monoclinic Co₃Ti(PO₄)₄ (Pm, no. 6) was studied in r2SCAN+U, where its C46 equals -3.8 GPa.

Within r2SCAN meta-GGA, tetragonal germania (I4/m, no. 87) is found to have a C11 of 171 GPa, a C12 of 131 GPa, a C13 of 91.2 GPa, a C33 of 427 GPa, a C44 of 98.9 GPa and a C66 of 59.5 GPa.

Y3Ge5 (Fdd2) was studied in r2SCAN meta-GGA, where its C44 equals 47.6 GPa, its C55 equals 48.4 GPa and its C66 equals 33.3 GPa.

triclinic Sc₃WMn₈ (P1, no. 1) was studied in r2SCAN meta-GGA, where its C44 equals 67.1 GPa, its C55 equals 63.3 GPa, its C66 equals 63.5 GPa, its C14 equals 9.5 GPa, its C15 equals 3.2 GPa and its C16 equals 1.5 GPa.

orthorhombic ordered YMg₀.₂₅Zn₀.₇₅ (Pmmm, no. 47) was studied in r2SCAN meta-GGA, where its C11 equals 89.3 GPa, its C12 equals 42.9 GPa, its C13 equals 46.7 GPa, its C22 equals 110 GPa, its C23 equals 17.6 GPa and its C33 equals 112 GPa.

hexagonal Y₃Ir₂PtIn₃ (P-62m, no. 189) was studied in r2SCAN meta-GGA, where its C11 equals 159 GPa, its C12 equals 102 GPa, its C13 equals 98.4 GPa, its C33 equals 140 GPa and its C44 equals 53.8 GPa.

triclinic C₈H₁₆N₂O₃ (P-1, no. 2) was studied in r2SCAN+rVV10, where its C24 equals 4.1 GPa, its C25 equals -0.5 GPa, its C26 equals 6.5 GPa, its C34 equals 0.4 GPa, its C35 equals -3.9 GPa and its C36 equals -1.2 GPa.

orthorhombic SrAg₂ZnAl (Imm2, no. 44) was studied in r2SCAN meta-GGA, where its C11 equals 82.9 GPa, its C12 equals 40.8 GPa, its C13 equals 53.6 GPa, its C22 equals 76.0 GPa, its C23 equals 59.0 GPa and its C33 equals 82.9 GPa.